Task: estimate the DFT-LDA result for PbGe2Br6 (C2/m).
Answer: volume per atom 29.3 Å^3/atom

Task: estimate the HSE06+D3 result for PSF3 (Pmn21) (4 GPa).
Answer: calculated min. direct gap 6.260 eV and direction-averaged hole mass mh (harmonic mean) 1.505 m0

Q: What does HSE06 hybrid DFT give for CuRhF6 (R-3)?
A: The highest spin moment of any atom is 1.092 μB.

Q: What does r2SCAN meta-GGA give for Pd6S (R-3m)?
A: The volume per atom is 15.0 Å^3/atom.

Task: estimate the HSE06 hybrid DFT result for ordered ScSe0.2S0.8 (Immm) (-1.5% uniaxial deformation along [100]).
Answer: N(E) within ~0.2 eV of EF 0.439 states/eV per atom, strain energy per atom 1.055 meV per atom and stress along the uniaxial loading direction (positive for tension) -1.360 GPa

Task: estimate the r2SCAN meta-GGA result for Fe4CoPb2 (R-3m).
Answer: N(E) within ~0.2 eV of EF 0.439 states/eV per atom, spin polarisation near the Fermi level -30.85 % and highest spin moment of any atom 2.783 μB

Task: estimate the r2SCAN meta-GGA result for Ag2ZnSnS4 (Aem2).
Answer: calculated Eg 0.54 eV

Task: estimate the vdW-DF3-opt1 result for Zn2InSb2 (I4/mmm) ((110) in-plane biaxial strain of +2.4%).
Answer: N(E) within ~0.2 eV of EF 0.339 states/eV per atom, strain energy per atom 1.271 meV per atom and half-trace of the in-plane stress tensor (compression negative) 0.743 GPa

Q: What does MACE-MPA-0 (machine-learned potential) give for Ni4Cu3Zn (I4/mmm) ((100) in-plane biaxial strain of -2.4%)?
A: The volume per atom is 11.2 Å^3/atom.

Q: What does DFT-LDA give for FePtCu2 (I-4m2)?
A: The bulk modulus B is 220 GPa.

Q: What does mBEEF give for InAl3N2As2 (Cm) (remark: doubtful: it includes the strain energy of another functional's geometry)?
A: The formation energy per atom is -0.51 eV/atom.

Task: estimate the DFT (PBEsol) result for BaMgAu2Zn (F222) (F222 ordering).
Answer: volume per atom 23.1 Å^3/atom

Q: What does PET-OMat-S (machine-learned potential) give for Tl2SCl4Br2 (I4/mmm)?
A: The formation energy per atom is -0.67 eV/atom.

Q: What does DFT (PBEsol) give for Pb6Sn4Se4TeS5 (Pm)?
A: The volume per atom is 26.7 Å^3/atom.

Task: estimate the OFR2 result for Mn2Hf3Si4 (C2/m) ((001) in-plane biaxial strain of +1.5%).
Answer: N(E) within ~0.2 eV of EF 0.534 states/eV per atom

Task: estimate the EV93 result for C14H20CuF12N2O2 (P2/c).
Answer: calculated Eg 1.14 eV